Within G0W0 with spin-orbit coupling, orthorhombic BaVO3Cl (Pnma) is found to have a calculated band gap of 4.7 eV. monoclinic MgHf18N12S15 (Cm) was studied in DFT-r2SCAN, where its calculated band gap equals 0.0 eV. Bi2Mg5NiO9 (Aem2) was studied in PBE0, where its calculated band gap equals 3.2 eV. tetragonal TiZnAl2 (P4/mmm) was studied in DFT-r2SCAN, where its calculated band gap equals 0.0 eV.